Simulation summary

r2SCAN meta-GGA predicts that SrHgO2 [R-3m] (-1.5% biaxial strain in the (0001) plane) has a strain normal to the (0001) plane of 0.794 %.
r2SCAN meta-GGA predicts that CaSb2Zn2 [#164] (-2% biaxial strain parallel to (0001)) has a strain normal to the (0001) plane of 1.233 %.
r2SCAN meta-GGA predicts that AlB2N2P [P3m1] (+1.5% biaxial strain in the (0001) plane) has a strain normal to the (0001) plane of -0.390 %.
DFT (PBEsol) gives 2H-AlN (-1.2% biaxial strain parallel to (0001)) a strain normal to the (0001) plane of 0.723 %.
PBE+D3(BJ) gives 2H-S2Sn (+0.8% biaxial strain parallel to (0001)) (remark: doubtful) a strain normal to the (0001) plane of -0.871 %.
DFT (PBEsol) predicts that GaGeHSr [#156] (+1% biaxial strain parallel to (0001)) has a strain normal to the (0001) plane of -0.669 %.
DFT (PBEsol) gives NaSe2Y [#166] (-2.4% biaxial strain parallel to (0001)) a strain normal to the (0001) plane of 1.882 %.
PBE+D3(BJ) predicts that H2CdO2 [P-3m1] (-1% biaxial strain in the (0001) plane) has a strain normal to the (0001) plane of 0.844 %.
DFT (PBEsol) gives ordered Ga0.5Al0.5P [#156] (+2% biaxial strain parallel to (0001)) a strain normal to the (0001) plane of -0.868 %.
DFT (PBEsol) predicts that ordered Ge0.25Si0.75 [#156] (-0.8% biaxial strain parallel to (0001)) has a strain normal to the (0001) plane of 0.287 %.
DFT (PBEsol) gives CaMg2Sb2 [P-3m1] (+1% biaxial strain in the (0001) plane) a strain normal to the (0001) plane of -0.673 %.
DFT (PBEsol) gives Ga3Ni2 [#164] (-1% biaxial strain parallel to (0001)) a strain normal to the (0001) plane of 0.512 %.
DFT (PBEsol) predicts that AlCaHSi [#156] (-1% biaxial strain parallel to (0001)) has a strain normal to the (0001) plane of 1.002 %.
PBE+D3(BJ) predicts that Janus SSeSn [#156] (+2% biaxial strain parallel to (0001)) has a strain normal to the (0001) plane of -2.137 %.
DFT (PBEsol) predicts that AlNTi2 [#194] (-2% biaxial strain parallel to (0001)) has a strain normal to the (0001) plane of 1.242 %.
DFT (PBEsol) gives GaHSnSr [#156] (-0.8% biaxial strain parallel to (0001)) a strain normal to the (0001) plane of 0.596 %.
DFT (PBEsol) predicts that hexagonal InN (+2.4% biaxial strain parallel to (0001)) has a strain normal to the (0001) plane of -1.983 %.
PBE+D3(BJ) predicts that CdCl2 [R-3m] (-1.2% biaxial strain in the (0001) plane) has a strain normal to the (0001) plane of 1.162 %.
DFT (PBEsol) predicts that hexagonal WC [P-6m2] (+3% biaxial strain in the (0001) plane) has a strain normal to the (0001) plane of -1.076 %.
DFT (PBEsol) predicts that Al2AsGaP2 [#156] (+2% biaxial strain parallel to (0001)) has a strain normal to the (0001) plane of -1.000 %.
DFT (PBEsol) gives wurtzite ZnO [P63mc] (-0.75% biaxial strain in the (0001) plane) a strain normal to the (0001) plane of 0.758 %.
r2SCAN meta-GGA predicts that CNNaO [#160] (+0.75% biaxial strain parallel to (0001)) has a strain normal to the (0001) plane of -0.349 %.
DFT (PBEsol) gives α-N2SZr2 (-1.5% biaxial strain parallel to (0001)) a strain normal to the (0001) plane of 1.191 %.
DFT (PBEsol) gives ordered Ge0.5Si0.5C [#160] (+3% biaxial strain parallel to (0001)) a strain normal to the (0001) plane of -0.507 %.